First-principles data

At the r2SCAN+rVV10 level, RuO4 adsorbed on 4H-SiC(0001), with one H on each top Si atom (0.98 nm² cell) (remark: on the hexagonally stacked one of this polytype's two terraces) shows a harmonic entropy of adsorption (250 °C, 1 bar) of -129 J/(mol K).
At the r2SCAN+rVV10 level, ethanol adsorbed on wurtzite CoO(0001) with 5.7 bridging OH per nm² (a model of cobalt's native oxide) (1.40 nm² cell) (remark: includes a rearrangement of the surface) shows a harmonic entropy of adsorption (250 °C, 1 bar) of -160 J/(mol K).